Computed values

anatase TiO<sub>2</sub> (I41/amd) containing 1.8×10²¹ cm⁻³ substitutional W on Ti sites (6.25% site fraction), neutral dopants in a periodic supercell, undoped r2SCAN lattice parameters, without SOC / TASK on r2SCAN geometries (remark: not checked against measurements) / W character at the bottom of the conduction band 19 % / CBM spin splitting (minority − majority) 0.443 eV